Simulation summary

formula & system & functional & remark & result \\
\hline
the aqueous reaction HCl + InCl2(SbH2)(H2O) → InCl3(H2O) + SbH3 & undissociated molecules at 1 mol/L in pure water, no explicit solvent & PBE0-D3(BJ)/SMD//B3LYP-D4 & checked against only a few measurements & Gibbs free energy of reaction at 25 °C -6.0 kJ/mol \\
(001)-(2×1) surface of Si, clean away from the reaction site & reaction F* + H* → HF(g) (recombinative desorption) at neighbouring atoms of two dimers in one row (Ge-F and Ge-H), A = 2.36 nm² per surface cell & rev-vdW-DF2//r2SCAN+rVV10 & not checked against measurements; a state with two lone dangling bonds may have a lower, spin-polarized form & E_rxn to fully separated products 1.02 eV; reaction energy, final state = products on the surface before desorption 0.76 eV; ΔE_des of the gaseous product 0.26 eV \\
CO2* → CO* + O* on Ru(0001) at a CO precoverage of 9.8 nm⁻² & in-plane cell area 1.02 nm² & harmonic transition-state theory on optB88-vdW//rev-vdW-DF2 & the same calculation in rev-vdW-DF2 missed its lab check on clean surfaces' barriers; the barrier may be too high, as the path starts above the reactants' lowest state; any barrier to entering the layer is left out & log10 of the reactive sticking coefficient at 300 °C, neglecting site blocking by the layer -5.2 \\
amorphous SiO2 with 4.1 OH groups/nm² & C atom (in a molecule with no bond to the surface; bonded to 2 H and 2 C; 0.4 Å above the adsorbate-free surface's top heavy atom; one of 3 alike) of intact adsorbed HexSH, coverage = 0.69/nm2 & r2SCAN ΔSCF on r2SCAN+rVV10 geometries & its lab check passed, but had no case like this; one small patch, and a learned potential made the glass; the surface is metastable, as it has a lower form & C 1s core-level binding energy (CLBE, from the surface's pre-adsorption vacuum level, aligned to one measured peak) 289.60 eV \\
an isolated pair of neutral Cs and Pt atoms & lowest electronic state found, head-on collision, by centre-of-mass energy & scalar-relativistic r2SCAN & not checked against measurements; lacks spin-orbit coupling, which matters here & closest-approach distance at 1 eV 1.949 angstrom; closest-approach distance at 3 eV 1.875 angstrom; closest-approach distance at 10 eV 1.722 angstrom; closest-approach distance at 30 eV 1.524 angstrom; closest-approach distance at 100 eV 1.268 angstrom \\
bare RuAl (110) substrate & C atom (in C5MoO5; bonded to O and Mo; one of 2 alike) of reacted Mo(CO)6 (split into C5MoO5 (on Al and Ru) and CO (on Al and Ru)), coverage = 1.00/nm2 & RPBE ΔSCF on r2SCAN+rVV10 geometries & not checked against measurements; other products may be lower & chemical shift ΔEb of the C 1s photoelectron line after adding the work function of the surface without adsorbates, taking C attached to O and Mo in gas-phase Mo hexacarbonyl as zero -2.92 eV \\
CBr3⁻ + F dissociation channel of isolated CFBr3⁻ & - & ωB97M-V//ωB97X-D3(BJ) & not checked against measurements & D(0 K) 3.52 eV \\
Si cluster model SiH(SiH3)2-H undergoing Si-H oxidation by H2SO5 in water & one-step oxidation mechanism, with 3 additional explicit waters, etchant as a preformed complex at 1 M & ωB97M-V/SMD//B3LYP-D4 & this method missed its lab check; B3LYP-D4 and ωB97M-V disagree, so the saddle may be misplaced; probably too high, as this functional overestimates saddles with a long O-O bond & overall free-energy barrier ΔG‡ (25 °C, largest climb from the reactants or any earlier minimum) 144.9 kJ/mol; common logarithm of the transition-state theory (TST) rate per bond per second with 1 molar pre-associated etchant at 25 °C -12.6 \\